DFT results

With r2SCAN meta-GGA, we obtain for OsSeS (P213) a volume of 16 Å³/atom.